Calculated properties

NbIO₆ (space group R3̄) by r2SCAN+D4 -> density 5.36 g/cm³, energy above competing phases 32 meV/atom
Ag on Pd(100) (substrate temperature 210 K, deposition rate 0.001 ML/s) by VASP (PBE) -> terrace barrier 0.474 eV, descent barrier 0.469 eV, log10 of the islands per cm² 12.92, seed left bare at 1 ML 23.2 %, atoms swapped into the seed 0.0 %
Ti₄ZrTe₄ (space group I4/m) by r2SCAN meta-GGA -> density 6.55 g/cm³, energy above competing phases 25 meV/atom, cohesive energy 4.50 eV/atom, states at Fermi level 0.72 per eV per atom
Rb2ScInO4 (space group C2/m) by r2SCAN meta-GGA -> volume 15.1 Å³/atom
CdZnSnF6 (space group P-421m) by r2SCAN meta-GGA -> density 5.27 g/cm³, cohesive energy 3.67 eV/atom
FeRu₂Si (space group Fm3̄m), (110) surface plane by RPBE -> adsorption energy of H by RPBE -0.58 eV, adsorption energy of CH3 by RPBE 0.59 eV, adsorption energy of H less that of CH3 by RPBE -1.18 eV
Eu₂H₃I (space group P3̄m1) by r2SCAN meta-GGA -> formation energy -1.00 eV/atom
Mg₂SrSb₂ (space group P3̄m1), Hᵢ center by r2SCAN, against HSE06's band edges -> defect's donor level, below the conduction-band bottom 0.74 eV, interstitial hydrogen's acceptor level above the valence-band top 0.77 eV, defect's deepest level, from the nearer band edge 0.74 eV